Q: What does r2SCAN+U+rVV10 give for CdMn₂Br₆ (P-31m)?
A: The mean atomic volume is 27.5 Å³ per atom.

Q: What does r2SCAN+U give for Y₃MoO₆ (R-3)?
A: The mean atomic volume is 14.2 Å³ per atom.